Calculated properties

* N₃₂Nb₃₁Y in Pm3̄m, no. 221: r²SCAN formation energy -1.1 eV/atom
* ordered Hg₀.₂Zn₀.₈Se in I4̄, no. 82: r²SCAN+rVV10 shear modulus 26 GPa, Young's modulus 68 GPa